Computed values

baddeleyite (zirconium dioxide), S atom occupying an O lattice site (S_O), q = +2, 3-coordinate O site, point group C1 by PBEsol at r2SCAN's lattice => bond length r(S–O) in the defect centre 1.712 Å